Calculated properties

the aqueous cleavage of the Si-O bond of Si(OH)3-OSi(OH)3 (a cluster model of SiO2) by HF, 3 further explicit waters, etchant at 1 mol/L, associative path
functional: LC-ωPBE-D3(BJ)/SMD//B3LYP-D4
remark: this method missed its lab check
free energy of the product complex with respect to the isolated reactants at 25 °C: 3.9 kJ mol⁻¹

H3O⁺-promoted hydrolysis of the Si–F bond of Si(OH)2F-F in aqueous acid, associative pathway, 3 additional explicit waters, etchant concentration 1 mol/L
functional: PBE0-D3(BJ)/SMD//B3LYP-D4
remark: this method missed its lab check; probably too high, as the hydronium must stay beside the bond
free energy of the product complex with respect to the isolated reactants at 25 °C: 53.5 kJ mol⁻¹

neutral hydrolysis of the B–O bond of the borosilicate glass model cluster B(OH)2–OSi(OH)3 in water, model with 3 extra explicit waters, reacting associatively in pure water
functional: DLPNO-CCSD(T)/CBS//B3LYP-D4 plus ωB97M-V/SMD solvation
remark: this method missed its lab check
free energy of the product complex with respect to the isolated reactants at 25 °C: 16.4 kJ mol⁻¹

the aqueous cleavage of the Si-O bond of Si(NH2)3-OSiH3 (a cluster model of silicon oxynitride) by HF2⁻, 3 further explicit waters, etchant at 1 mol/L, associative path
functional: r2SCAN-D4/SMD//B3LYP-D4
remark: this method missed its lab check
free energy of the product complex with respect to the isolated reactants at 25 °C: -21.6 kJ mol⁻¹

splitting of WO2(OH)-OWO2OH (model cluster for WO3) at its W–O bond by the HF2⁻ anion together with the NH4⁺ cation in aqueous medium, explicit solvation by 3 extra waters, 1 molar etchant in preassociated form, bond from metal to entering group formed first
functional: LC-ωPBE-D3(BJ)/SMD//B3LYP-D4
remark: this method missed its lab check; includes the metal's uptake of water; the metal may hold too few waters; forms with a further bridge, which can be much lower, were left out
free energy of the product complex with respect to the isolated reactants at 25 °C: -31.6 kJ mol⁻¹

the aqueous cleavage of the Ge-N bond of Ge(OH)3-NHGe(OH)3 (a cluster model of the oxidised surface of a nitride of Ge) by water, 3 further explicit waters, in pure water, associative path
functional: ωB97M-V/SMD//B3LYP-D4
remark: this method missed its lab check
free energy of the product complex with respect to the isolated reactants at 25 °C: -5.5 kJ mol⁻¹

aqueous cleavage of the Si-O bond of Si(CH2NH2)(OH)2-OSiH3 (a cluster model of a low-k film or a silane's monolayer) by water (helped by H3PO4), associative pathway, 3 additional explicit waters, etchant concentration 1 mol/L
functional: r2SCAN-D4/SMD//B3LYP-D4
remark: this method missed its lab check
free energy of the product complex with respect to the isolated reactants at 25 °C: -36.2 kJ mol⁻¹

aqueous-phase reaction of HF, aided by H3O⁺, with the silicon nitride model compound SiF3-NHSiH3 to break the Si–N bond, 3 additional explicit water molecules, 1 M preassociated etchant, associative pathway
functional: ωB97M-V/C-PCM//B3LYP-D4
remark: this method missed its lab check; a structure keeps a stray imaginary mode
free energy of the product complex with respect to the isolated reactants at 25 °C: -74.7 kJ mol⁻¹

aqueous Si-Ge scission with F⁻ as the etching species (Si(GeH3)(OH)2-GeH3 cluster for SiGe), associative pathway, 3 additional explicit waters, etchant concentration 1 mol/L
functional: LC-ωPBE-D3(BJ)/SMD//B3LYP-D4
remark: this method missed its lab check
free energy of the product complex with respect to the isolated reactants at 25 °C: -58.1 kJ mol⁻¹

HF-mediated Si–N bond scission in the SiBN model cluster Si(NH2)3-NHBH2 in water, associative pathway, 3 additional explicit waters, etchant concentration 1 mol/L
functional: r2SCAN-D4/SMD//B3LYP-D4
remark: this method missed its lab check
free energy of the product complex with respect to the isolated reactants at 25 °C: -99.2 kJ mol⁻¹

Zr–N bond cleavage in Zr(OH)3-NH2 (a cluster model of an oxidized zirconium nitride surface) by H3PO4 in aqueous solution, with 3 extra explicit water molecules and 1 M etchant, route where the new group first attaches to the metal
functional: ωB97M-V/C-PCM//B3LYP-D4
remark: this method missed its lab check; includes the metal's uptake of water; the metal may hold too few waters
free energy of the product complex with respect to the isolated reactants at 25 °C: -195.9 kJ mol⁻¹

Si–N bond cleavage by F⁻ in the silicon nitride cluster model Si(NHSiH3)(NH2)2-NH2 in aqueous solution, associative pathway, 3 additional explicit waters, etchant concentration 1 mol/L
functional: PBE0-D3(BJ)/SMD//B3LYP-D4
remark: this method missed its lab check
free energy of the product complex with respect to the isolated reactants at 25 °C: -1.2 kJ mol⁻¹

the aqueous cleavage of the Si-N bond of Si(OH)3-N(SiH3)2 (a cluster model of silicon nitride) by HF, 3 further explicit waters, etchant at 1 mol/L, associative path
functional: DLPNO-CCSD(T)/CBS//B3LYP-D4 plus ωB97M-V/SMD solvation
remark: this method missed its lab check
free energy of the product complex with respect to the isolated reactants at 25 °C: -27.0 kJ mol⁻¹

HF2⁻ attack on a SiH2(OH)-GeH3 cluster representing SiGe with Si–Ge bond rupture in aqueous medium, associative pathway, 3 additional explicit waters, etchant concentration 1 mol/L
functional: PBE0-D3(BJ)/SMD//B3LYP-D4
remark: this method missed its lab check
free energy of the product complex with respect to the isolated reactants at 25 °C: -69.9 kJ mol⁻¹

HF2⁻ attack on a SiF3-OSi(OH)F2 cluster representing SiO2 with Si–O bond rupture in aqueous medium, associative pathway, 3 additional explicit waters, etchant concentration 1 mol/L
functional: LC-ωPBE-D3(BJ)/SMD//B3LYP-D4
remark: this method missed its lab check
free energy of the product complex with respect to the isolated reactants at 25 °C: -56.6 kJ mol⁻¹

wet-etch step in which aqueous OH⁻ breaks the Si-Ge bond of Si(OSiH3)3-GeH3 (cluster model for SiGe with native oxide on top), associative pathway, 3 additional explicit waters, etchant concentration 1 mol/L
functional: PBE0-D3(BJ)/SMD//B3LYP-D4
remark: this method missed its lab check
free energy of the product complex with respect to the isolated reactants at 25 °C: -98.8 kJ mol⁻¹

aqueous cleavage of the Si-Sb bond of SiH2(OH)-SbH2 (a cluster model of antimony-doped silicon) by F⁻, associative pathway, 3 additional explicit waters, etchant concentration 1 mol/L
functional: LC-ωPBE-D3(BJ)/SMD//B3LYP-D4
remark: this method missed its lab check
free energy of the product complex with respect to the isolated reactants at 25 °C: -24.8 kJ mol⁻¹

HF2⁻ attack on a B(OH)2-NHSiH3 cluster representing SiBN with B–N bond rupture in aqueous medium, associative pathway, 3 additional explicit waters, etchant concentration 1 mol/L
functional: PBE0-D3(BJ)/SMD//B3LYP-D4
remark: this method missed its lab check
free energy of the product complex with respect to the isolated reactants at 25 °C: 7.4 kJ mol⁻¹

breaking of the germanium–germanium bond in Ge(GeH3)(OH)2-GeH3 (a molecular model of germanium) by the OH⁻ anion with the N(CH3)4⁺ cation in water, 3 additional explicit water molecules, 1 M preassociated etchant, associative pathway
functional: ωB97M-V/C-PCM//B3LYP-D4
remark: this method missed its lab check
free energy of the product complex with respect to the isolated reactants at 25 °C: -19.0 kJ mol⁻¹

aqueous cleavage of the Si-N bond of Si(OPO(OH)2)(OH)2-NHSiH3 (a cluster model of nitride in phosphoric acid) by F⁻, associative pathway, 3 additional explicit waters, etchant concentration 1 mol/L
functional: LC-ωPBE-D3(BJ)/SMD//B3LYP-D4
remark: this method missed its lab check
free energy of the product complex with respect to the isolated reactants at 25 °C: -61.4 kJ mol⁻¹

the aqueous cleavage of the Ga-O bond of Ga(OH)2(H2O)-OSn(OH)3 (a cluster model of an oxide of In, Ga, Zn or Sn, such as IGZO or ITO) by oxalic acid, 3 further explicit waters, etchant at 1 mol/L, a path on which the metal first binds the new group
functional: ωB97M-V/C-PCM//B3LYP-D4
remark: this method missed its lab check; includes the metal's uptake of water; the metal may hold too few waters; forms with a further bridge, which can be much lower, were left out
free energy of the product complex with respect to the isolated reactants at 25 °C: -87.9 kJ mol⁻¹